First-principles data

Calculations on Ca6ZnGa in I4/mmm with DFT-LDA yield a mean density of states in a window of roughly ±0.2 eV centred on EF of 0.788 states/eV per atom. Calculations on the (110) surface of TiNi4Al5 in P4/mmm (6.0 Å film) with hybrid DFT (HSE06) yield a mean density of states in a window of roughly ±0.2 eV centred on EF of 0.431 states/eV per atom. Calculations on the (001) face of TaTi4C5 in I4/m (6.5 Å thick film) with DFT (PBEsol) yield a mean density of states in a window of roughly ±0.2 eV centred on EF of 0.204 states/eV per atom. With DFT (r2SCAN), we obtain for Au2Sn in I4/mmm a mean density of states in a window of roughly ±0.2 eV centred on EF of 0.284 states/eV per atom and an average vF of 11.25 10⁵ m/s. Calculations on the (110) face of Pt2Ni3Al5 in P4/mmm (4.2 Å thick film) with hybrid DFT (HSE06) yield a mean density of states in a window of roughly ±0.2 eV centred on EF of 0.485 states/eV per atom. With r2SCAN+D3(BJ)+SOC, we obtain for the (010) face of Sc6IrAg5 in Cmmm (7.1 Å thick film) a mean density of states in a window of roughly ±0.2 eV centred on EF of 0.875 states/eV per atom. Calculations on HfNb2Te6 in C2/m with DFT-LDA yield a mean density of states in a window of roughly ±0.2 eV centred on EF of 0.541 states/eV per atom. Calculations on CrRh3 in Pm-3m with OFR2 yield a mean density of states in a window of roughly ±0.2 eV centred on EF of 0.994 states/eV per atom, an average vF of 4.822 10⁵ m/s, a spin polarization near EF of 29.74 % and a maximum local spin moment of 2.248 Bohr magnetons.